Calculated properties

r2SCAN predicts that extra O atom at an interstitial site near the amorphous HfO2/amorphous InGa3Zn2O8 interface (0.2 Å inside amorphous InGa3Zn2O8 from interface 1, 1×Hf + 1×O + 1×Zn bonding in charge state 0, 1×Hf + 1×In + 1×Zn in charge state -2) (remark: one site in one model; a metastable level in HSE06; the glass itself may hold the carrier; not converged with the cell's size; the same calculation in HSE06 missed its lab check) has an Et − Ev (0/-1), a-InGa3Zn2O8 of 1.11 eV.
HSE06//r2SCAN+rVV10 predicts that the reaction O(surface) + 2 HCl(g) → 2 Cl(surface) + H2O(g) on initially bare rutile-phase GeO2(110) with O replaced by Cl (2 Cl per O) at an areal density of 2.8 O nm⁻² (A = 1.07 nm² per surface cell) (remark: not checked against measurements; sensitive to the slab's thickness) has a mean ΔE_rxn from zero up to this coverage of -0.77 eV and a mean reaction energy between 1.9 nm⁻² and this coverage of -0.50 eV.
RPBE predicts that a regular Al-O bond in the near-interface region of Al2O3 on the (110) surface of In0.5Ga0.5As (1.8 Å into the amorphous Al2O3 from interface 1, the upper (110) face of In0.5Ga0.5As against Al2O3, total charge 0, reaction: Al-O + H2 → Al-H + H-O) (remark: one path at one site in one model; may include a change elsewhere in the stack; not checked against measurements) has an EIS relative to neutral site + H2(g) of 0.66 eV and an EFS − E(site⁰) − E(H2, gas) of 1.62 eV.
r2SCAN+rVV10 predicts that the reaction Hf-O + H2 → Hf-H + H-O of one molecule with one Hf-O bond in a-La2Hf2O7 (at one 2.15 Å bond picked for a low transition state and for a low product, with the attacked Hf bonded to 6 O, and the leaving O to 2 Hf and 2 La at angles of 90°, 123° and 126° to the bond) (remark: not checked against measurements; a learned potential made the glass; other bonds change too; the search is unsure in glasses with a metal; the energy may include a settling of the glass) has an energy of the unreacted molecule adjacent to the bond vs. the isolated molecule and guest-free glass of 0.41 eV.
r2SCAN gives the bound Ar–vacancy pair, with the vacancy on the Co site, in CoSi2 (Fm-3m) (Ar adjacent to 8 Si) a smallest ħω of the three localized Ar modes in a rigid host lattice of 27 meV, a second-lowest of the three local vibrational mode energies of Ar (host atoms fixed) of 27 meV and an energy of the highest of the three local vibrational modes of Ar in a frozen host lattice of 27 meV.
r2SCAN predicts that C interstitial at the Si core of the vacancy-type Frank partial in SiC (P63mc) (polytype 4H, Burgers vector b = 1/4[0001], line sense ⟨11-20⟩, fault lying in (0001), best core structure located, defects 12.3 Å apart along the core) (remark: not checked against measurements) has a charge transition level ε(+2/0) at the dislocation core, relative to the bulk VBM of 0.71 eV, a charge transition level ε(0/-1) at the dislocation core, relative to the bulk VBM of 1.52 eV, a charge transition level ε(+2/+1) in the bulk, relative to the VBM of 0.63 eV, a charge transition level ε(+1/0) in the bulk, relative to the VBM of 1.13 eV, a charge transition level ε(0/-1) in the bulk, relative to the VBM of 2.22 eV and a charge transition level ε(-1/-2) in the bulk, relative to the VBM of 2.32 eV.
rev-vdW-DF2 gives the band of the wag of SH2 bonded to Zn (mixed with the rock of SH2 bonded to Zn; the lower in wavenumber of 2 such; one mode per cell) at the reacting site after the step S-H* + SiMe3(NMe2) → S-SiMe3* + HNMe2 on cubic (zinc-blende) ZnS(110) with H2S adsorbed two-thirds molecularly and one-third dissociatively as SH and H, at one molecule per surface Zn site (A_cell = 1.2 nm²) (remark: not checked against measurements; the product may have lower forms) an IR intensity per cell with the field normal to the surface of 0.2 km/mol.
HSE06 on r2SCAN geometries predicts that an O atom (bonded to 1 In and 2 Ga at 1.83 to 2.13 Å) in In-Ga-Zn oxide (amorphous, 1:4:1 metal atomic ratio) (melt-quench model no. 6, without defects) (remark: such values missed their lab check; a learned potential made the glass) has a C_Q (e²qQ/h) of ¹⁷O of 5.23 MHz.
HSE06 on r2SCAN geometries predicts that an O atom (bonded to 2 Ga and 1 Zn; 3.34 Å from the defect) at interstitial H (charge -1; as a hydroxyl; nearest metals Ga at 2.3 Å, Ga at 2.4 Å, Ga at 2.6 Å, Zn at 2.7 Å and Ga at 3.1 Å) in amorphous ternary oxide containing gallium and zinc in a mole ratio of 5 to 1 (remark: such values missed their lab check; a learned potential made the glass; metals trap two of the electrons) has a C_Q (e²qQ/h) of ¹⁷O of 6.15 MHz.
HSE06 predicts that substitutional N on the O site paired with a missing Mg atom in rock salt MgO (charge 0, spin 1/2, about Cs symmetry, nucleus: Mg with 5 O at 2.01 to 2.09 Å, 2.82 Å from the atom with the most spin) (remark: this charge is never the stable one; the isotropic part lacks core polarization) has an isotropic HFCC of magnesium-25 of -0.10 MHz and a b(²⁵Mg) = (A∥ − a)/2 of -0.28 MHz.
r2SCAN predicts that extra In atom at an interstitial site near the amorphous HfO2/amorphous In3GaZn2O8 interface (0.5 Å into the amorphous HfO2 from interface 1, bonded to 5 O at charge +3, bonded to 5 O + 1 Zn at charge +1, Fermi level at the VBM of amorphous In3GaZn2O8, against tetragonal In) (remark: one site in one model; includes a wider rearrangement of the stack; the defect moves or rebonds away from this site; not checked against measurements) has an E^f (q = +3) of -2.49 eV and an E^f (q = +2) of -0.24 eV.
HSE06 predicts that W on Hf's site next to a vacancy of O in monoclinic HfO2 (P21/c) (on the O site with 4 Hf neighbours at a mean 2.20 Å, net spin 2 μB at charge +2 and 1 μB at charge +1, in a metastable form at charge +2) (remark: such barriers missed their lab check, and real ones can be far lower) has a classical e⁻ capture barrier (CCD curve crossing, q_initial = +2) of 0.61 eV and a Marcus barrier for electron capture in charge state +2 of 0.56 eV.
PBEsol on HSE06 geometries gives substitutional Pt on the Al site in wurtzite AlN (charge -1, spin 1, about Cs symmetry, nucleus: Al with 4 N at 1.85 to 1.90 Å, 3.1 Å from the atom with the most spin, mean of 2 alike) an e²qQ/h of ²⁷Al of -4.55 MHz and a local spin population from Voronoi analysis of 0.015 electrons.
PBEsol gives tetragonal (P42/nmc) HfO2 with S on 6.25% of the anion sites (stress-free, Hf32O60S4 cell) (remark: the same calculation in r2SCAN+rVV10 missed its lab check; the tetragonal cell is distorted, and is tetragonal only on average) a ΔE vs. Pca2_1 of 49.7 meV per formula unit.
r2SCAN+rVV10 with HSE06 band edges + a hydrogenic model with r2SCAN's band mass gives a Li interstitial in Al4Sb3As (P-43m) (ordered alloy, under the most favorable growth conditions for the defect, Δμ_Li = -0.85 eV relative to the elemental phase) (remark: a lower state may be missing; not checked against measurements) a formation energy in the 0 charge state with the Fermi level at the valence band maximum of 0.85 eV.
HSE06 predicts that substitutional Co on the Dy site in C-type Dy2O3 (site 8a, first coordination shell 6 × O, average site–O distance 2.28 Å) (remark: a charge may not be stable; a further charge may be stable; this method missed its lab check) has a most positive thermodynamically stable charge state of 2 e and a lowest stable defect charge state of -2 e.
PBE0-D3(BJ)//ωB97X-D3(BJ) predicts that the loss of NiPr2 from BCl2(NiPr2) to give BCl2 in the gas phase (remark: not checked against measurements) has an energy required to break the bond at T = 0 K of 5.04 eV.
ωB97M-V//ωB97X-D3(BJ) predicts that the gas-phase dissociative ionization e⁻ + SbCl2(NEt2) → SbCl2 + NEt2⁺ (rearranged) + 2 e⁻ (remark: not checked against measurements) has a 0 K thermochemical limit for the reaction of 7.45 eV.
rev-vdW-DF2 predicts that the step acac + O → CH3C(O)CHC(CH2)O + OH with all species adsorbed on rhodium (100) (acac: acetylacetonate) (remark: this method missed its lab check) has an ETS − EIS, with the reactants adsorbed separately as the initial state of 0.86 eV.
PBEsol on r2SCAN geometries predicts that a vanadium interstitial in Ti2CN (I41/amd) (ordered phase of the alloy) (remark: not checked against measurements) has an E_sol(V) vs. bulk V of 7.25 eV.
rev-vdW-DF2 gives Ta(NH2)I4* → TaI4* + NH2* on the N-terminated ε-TaN(10-11) surface (remark: this method puts whole depositions too far uphill) a ΔEr (each adsorbed species calculated separately) of -0.52 eV.
CCSD(T)//ωB97X-D3(BJ) predicts that the gas-phase dissociative electron attachment e⁻ + Hf(MeCp)Me → Hf(MeCp) + CH3⁻ (remark: not checked against measurements; spin-contaminated) has a 0 K thermochemical limit for the reaction of 2.88 eV.
PBEsol on r2SCAN geometries predicts that Pt dissolved in V2N (P-31m) (rich limits from the elemental reference phases or the onset of spontaneous vacancy formation, neglecting secondary compound phases) (remark: the same calculation in r2SCAN missed its lab check) has an activation energy for V-vacancy-mediated diffusion at equilibrium under V-rich conditions, referenced to the most stable site of 5.25 eV and an equilibrium activation energy Q for diffusion via V vacancies in the N-rich limit, measured from its lowest-energy site of 3.56 eV.
r2SCAN predicts that an O atom (bonded to 1 Ga and 2 Zn at 1.82 to 1.97 Å) in amorphous ternary oxide containing gallium and zinc in a mole ratio of 1 to 5 (melt-quench model no. 7, without defects) (remark: such values missed their lab check; a learned potential made the glass) has a C_Q (e²qQ/h) of ¹⁷O of 3.82 MHz and an EFG asymmetry parameter η of 0.48.
r2SCAN+rVV10 gives ZrCl4 on GaN(0001) where there are three Cl to every four outermost Ga atoms (undissociated, 0.95 molecules/nm²) (remark: the slab has an unscreened polarization field; a bond of the surface opens) a length of the shortest adsorbate-to-surface Zr-Cl bond of 2.67 angstrom, a length of the shortest adsorbate-to-surface Cl-Ga bond of 2.22 angstrom and a maximum adsorption-induced Zr–Cl bond length change of 0.346 angstrom.
PBEsol on HSE06 geometries gives substitutional Ir on the Ga site in zinc blende GaAs (charge +1, spin 1/2, about C3v symmetry, nucleus: As with 4 Ga at 2.45 to 2.46 Å, 6.14 Å from the atom with the most spin, mean of 3 alike) (remark: sensitive to the k-mesh; the isotropic part lacks core polarization; in a test radical the isotropic part was over 25% off the all-electron value) a Fermi contact hyperfine constant of ⁷⁵As of 52.6 MHz and a b(⁷⁵As) (anisotropic hf term, A∥ = a + 2b) of 5.27 MHz.
HSE06 gives oxygen vacancy (V_O) in amorphous indium hafnium oxide with In:Hf = 5:1 (mean across sites) (remark: a learned potential made the glass; not checked against measurements) a smallest single-jump barrier for the vacancy to move, charge +2 of 0.52 eV.
HSE06 on r2SCAN+rVV10 geometries predicts that non-polar orthorhombic HfO2 (space group Pbcn) co-doped with 6.25 cat.% Ba and 12.5 cat.% Nb (0 GPa, Hf26Nb4Ba2O64 quasirandom supercell, single configuration) (remark: not checked against measurements) has a HOMO offset relative to the polar orthorhombic Pca2_1 phase, with levels aligned at the anions of -0.65 eV and a conduction band edge relative to that of the polar Pca21 phase, with levels aligned at the anions of 0.06 eV.
PBEsol gives Ca interstitial migration in bixbyite Sc2O3 (path: the lowest for long-range travel, charge +2) (remark: not checked against measurements) a diffusion barrier of 2.15 eV, a volume of migration, defined as +∂Em/∂p of 5.4 Å3, a strain derivative of the migration barrier for biaxial strain in the (001) plane (tensile positive), minimum over orientations of -184 meV/%, a strain derivative of the migration barrier for biaxial strain in the (001) plane (tensile positive), maximum over orientations of 5 meV/%, a lower limit over orientations of the slope of hopping barrier versus tensile strain, uniaxial loading along [110] of -138 meV/% and an upper limit over orientations of the slope of hopping barrier versus tensile strain, uniaxial loading along [110] of 73 meV/%.
r2SCAN predicts that an O atom (bonded to 2 In and 1 Ga at 1.84 to 2.10 Å) in amorphous ternary oxide containing indium and gallium in a mole ratio of 2 to 1 (melt-quench model no. 7, without defects) (remark: such values missed their lab check; a learned potential made the glass) has a C_Q (e²qQ/h) of ¹⁷O of 5.50 MHz and an EFG asymmetry parameter η of 0.32.
RPBE//r2SCAN+rVV10 predicts that the etch step (*N)3Si(NH2) + HCl(g) → (*N)2SiCl(NH2) + *NH (HCl breaking the Si-N back bond) on amorphous Si3N4 with 4.3 NH2 and 4.3 NH per nm² (initial Si site coordination: 4 N at 1.73/1.73/1.79/1.79 Å, A_cell = 1.16 nm²) (remark: r2SCAN+rVV10 missed its lab check on barriers; a higher saddle may lie on the way; its edge-sharing tetrahedra may be unusually reactive; one patch of a glass that a learned potential made; one site of one small amorphous model; the saddle covers only a later part of the step; the surface is metastable, as it has a lower form) has an activation energy from the adsorbed state of 1.59 eV and a saddle-point energy relative to the separated reactants of 0.84 eV.
ωB97M-V/SMD//B3LYP-D4 with no outer waters predicts that the aqueous conversion of [Ce(C2H4O7P2)(H2O)4]⁻ (roughly pentagonal bipyramidal, doublet, ligand bound by 3 phosphoryl O, protonated at alcohol O) to [Ce(C2H5O7P2)(OH)(H2O)4]⁻ (capped octahedral, doublet, ligand bound by 2 phosphoryl O, protonated at alcohol O and phosphoryl O) (balanced by liquid water; ligand, in any protonation state: 1-hydroxyethane-1,1-diphosphonate) (remark: not checked against measurements) has a standard Gibbs free energy change at 25 °C of 27.8 kJ/mol.